Calculated properties

With ωB97M-V//r²SCAN+rVV10, we obtain for the reaction [C2H3O2]* + Ru(tmm)(CO)3 → [C2H3O2]Ru(tmm)(CO)2* + CO (Ru(tmm)(CO)3 = tricarbonyl(trimethylenemethane)ruthenium) at a full inhibitor layer of acetic acid (bound by AcOH + OH* → C2H3O2* + H2O; 3.4 per nm²) on amorphous SiO2 with 4.1×10¹⁴ OH/cm² (1.45 nm² cell) (remark: not checked against measurements; an unconfirmed saddle; one patch of a glass that a learned potential made; the slab has a lower form) an apparent activation energy relative to the separated reactants of 1.07 eV and an activation barrier relative to the adsorbed state of 1.73 eV.